| Formula | Symmetry | Theory | ΔEf [eV per atom] |
|---|---|---|---|
| orthorhombic ordered Na0.5Li0.5N | Pnma | DFT (r2SCAN) | -0.23 |
| HgBe2Te3 | Imm2 | DFT (r2SCAN) | -0.35 |